DFT results

crystal; space group; case; functional; result; measured
Tc4CdCu3O12; Im-3; -; r²SCAN+U; "D_calc 6.99 g/cm^3; energy relative to competing phases 6 meV/atom"; -
W2In2N3; P6_3/mmc; non-spin-polarized; DFT-r2SCAN; "D_calc 10.99 g/cm^3; cohesive energy (E_coh) 5.36 eV per atom; DOS at EF 0.236 per eV per atom"; -
Al4In3KSe8; P1; -; r²SCAN+rVV10; "D_calc 4.38 g/cm^3; energy relative to competing phases 35 meV/atom; cohesive energy (E_coh) 3.77 eV per atom"; -
Ba2Sb2Te5; P2_1/c; -; DFT-r2SCAN; "D_calc 5.55 g/cm^3; energy relative to competing phases 9 meV/atom; cohesive energy (E_coh) 3.28 eV per atom"; -
FeTlTe2; Fdd2; -; r²SCAN+rVV10; "D_calc 6.56 g/cm^3; cohesive energy (E_coh) 3.19 eV per atom"; -
BiCo2GaO5; P21/c; -; r²SCAN+U+rVV10; D_calc 7.91 g/cm^3; -
GeReO4; Cmmm; -; DFT-r2SCAN; "D_calc 8.70 g/cm^3; energy relative to competing phases 113 meV/atom; cohesive energy (E_coh) 5.42 eV per atom"; -
SnCr2Se5; C2/m; -; r²SCAN+rVV10; "D_calc 5.83 g/cm^3; energy relative to competing phases 43 meV/atom; cohesive energy (E_coh) 3.70 eV per atom; DOS at EF 0.09 per eV per atom"; -
PtAgSe2; P2_1/m; -; r²SCAN+rVV10; "D_calc 9.53 g/cm^3; energy relative to competing phases 28 meV/atom; cohesive energy (E_coh) 3.98 eV per atom; DOS at EF 0.20 per eV per atom"; -
Pd2NiO3; Cm; -; r²SCAN+U; "D_calc 7.72 g/cm^3; energy relative to competing phases 113 meV/atom; DOS at EF 0.26 per eV per atom"; -
ZnCr3B; Cmcm; -; DFT-r2SCAN; "D_calc 6.82 g/cm^3; energy relative to competing phases 113 meV/atom; cohesive energy (E_coh) 3.71 eV per atom; DOS at EF 0.35 per eV per atom"; -
Zr2Mn5Sn3; Cm; -; DFT-r2SCAN; "D_calc 6.98 g/cm^3; energy relative to competing phases 157 meV/atom; cohesive energy (E_coh) 3.85 eV per atom; DOS at EF 0.51 per eV per atom"; -
dicobalt silicide; I4/mcm; -; DFT-r2SCAN; "D_calc 7.36 g/cm^3; energy relative to competing phases 162 meV/atom; cohesive energy (E_coh) 4.86 eV per atom; DOS at EF 0.28 per eV per atom"; Co2Si (Pnma): density 7.28 g/cm³ (273 K)
In2Fe4O9; R-3c; -; r²SCAN+U; "D_calc 5.79 g/cm^3; energy relative to competing phases 39 meV/atom"; -
AlGeTaO6; P2/c; -; r²SCAN+U; D_calc 6.78 g/cm^3; -
Mo2La5O12; C2; -; r²SCAN+U; "D_calc 6.07 g/cm^3; energy relative to competing phases -3 meV/atom"; -
InAlSe2S; P3m1; -; r²SCAN+rVV10; "D_calc 4.56 g/cm^3; energy relative to competing phases 80 meV/atom; cohesive energy (E_coh) 3.82 eV per atom"; -
OsScO4; P2/c; -; DFT-r2SCAN; "D_calc 7.28 g/cm^3; energy relative to competing phases 10 meV/atom; cohesive energy (E_coh) 6.15 eV per atom"; -
Bi2TeS2; Pnma; -; r²SCAN+rVV10; "D_calc 7.15 g/cm^3; cohesive energy (E_coh) 3.10 eV per atom"; -
VRhInO6; Pm; -; DFT-r2SCAN; "D_calc 5.57 g/cm^3; energy relative to competing phases 53 meV/atom; cohesive energy (E_coh) 5.07 eV per atom; DOS at EF 0.14 per eV per atom"; -
ZrAgNS; Pmmn; -; DFT-r2SCAN; "D_calc 5.76 g/cm^3; energy relative to competing phases 57 meV/atom; cohesive energy (E_coh) 5.31 eV per atom"; -
GaInSe; P3m1; -; r²SCAN+rVV10; "D_calc 6.19 g/cm^3; energy relative to competing phases 145 meV/atom; cohesive energy (E_coh) 3.10 eV per atom; DOS at EF 0.28 per eV per atom"; -
Hg2Cu2O5; P-1; -; r²SCAN+rVV10; "D_calc 8.04 g/cm^3; energy relative to competing phases 88 meV/atom; cohesive energy (E_coh) 3.16 eV per atom"; -
MoGa2Se6; P1; -; r²SCAN+rVV10; "D_calc 5.32 g/cm^3; energy relative to competing phases 42 meV/atom; cohesive energy (E_coh) 3.74 eV per atom; DOS at EF 0.09 per eV per atom"; -
BiGeRuO6; P312; -; r²SCAN+rVV10; "D_calc 7.23 g/cm^3; cohesive energy (E_coh) 4.84 eV per atom"; -
Al2NbVTe6; P-1; -; r²SCAN+rVV10; "D_calc 5.67 g/cm^3; energy relative to competing phases 25 meV/atom; cohesive energy (E_coh) 3.96 eV per atom"; -
CoSbO6P; P1; -; r²SCAN+U+rVV10; D_calc 5.04 g/cm^3; -
Ni2MoSe5; C2/m; -; r²SCAN+rVV10; "D_calc 6.77 g/cm^3; energy relative to competing phases 97 meV/atom; cohesive energy (E_coh) 4.08 eV per atom; DOS at EF 0.31 per eV per atom"; -
GaSc3O4; P-3; -; DFT-r2SCAN; "D_calc 4.35 g/cm^3; energy relative to competing phases 82 meV/atom; cohesive energy (E_coh) 6.50 eV per atom; DOS at EF 0.07 per eV per atom"; -
Mg2Fe2Se5; C2/m; -; r²SCAN+rVV10; "D_calc 4.94 g/cm^3; energy relative to competing phases 83 meV/atom; cohesive energy (E_coh) 3.78 eV per atom"; -
SnBiBaF7; P2_12_12_1; -; DFT-r2SCAN; "D_calc 5.99 g/cm^3; energy relative to competing phases 5 meV/atom; cohesive energy (E_coh) 4.42 eV per atom"; -
Cu4TbAg4K5F32; P4; -; DFT-HSE06; "D_calc 3.65 g/cm^3; energy relative to competing phases 32 meV/atom"; -